DFT results

DFT (r2SCAN) gives barium iron bismuth oxide (Ba2FeBiO6) (space group Fm-3m) (remark: not the ground state) a formation energy of -2.08 eV per atom.